Calculated properties

GaCo$_{8}$Fe$_{4}$Mn$_{3}$ (Pm$\bar{3}$m, No. 221)
functional: r²SCAN
energy of formation: -0.2 eV per atom